At the r2SCAN level, Zr2NbBi (P4/mmm, No. 123) shows a N(E) within ~0.2 eV of E_F of 0.584 states/eV per atom and an avg. Fermi velocity v_F of 4.409 10⁵ m/s. According to r2SCAN, Y_Mg× in Mg2Y3Au3Zn (Cm, No. 8) (27-atom host supercell) has a N(E) within ~0.4 eV of E_F of 0.675 states/eV per atom. According to PBEsol, Hg_Au (next to 2 Au, 3 In and 4 Sb) in Au4In3Sb (Pmm2, No. 25) (x_Hg = 12.5%) (remark: doubtful) has a N(E) within ~0.4 eV of E_F of 0.375 states/eV per atom. At the PBEsol level, a film, in (110) orientation, of Rb2TeO2F4 (~10 Å thick ({10-10} of the parent hexagonal lattice), outermost Rb replaced by Cs) shows a nearest-neighbor distance averaged over all atoms of 2.128 Å, a thickness between the outermost atoms of 8.575 Å and a nearest-neighbour distance from a substitution site to the rest of the slab of 2.903 Å. According to PBEsol, the (100) surface of Mg2ZnSSe2 (Cmc21) (6.2 Å film) has an E_vac − E_VBM of 5.84 eV. According to r2SCAN, Sn5Ge9 (Cm, No. 8) has a length of lattice vector a of 7.360 Å, a b of 4.249 Å and a unit-cell parameter c of 24.40 Å. According to r²SCAN+rVV10, Cu_i× in Tl2O (thallous oxide) (R-3m, No. 166) (24-atom host supercell) has a maximum host-atom displacement of 0.842 Å. At the MACE-MPA-0 (machine-learned potential) level, CoCu4Al5 (C2/m) shows an enthalpy of formation of -0.27 eV atom⁻¹.